Compound	Space group	Theory	Remark	Energy of mixing from HfWN2 and ZrWN2 in the P-6 structure [meV/atom]
trigonal Hf₂ZrW₃N₆	P3, No. 143	HSE03	doubtful: it includes the strain energy of another functional's geometry	2.209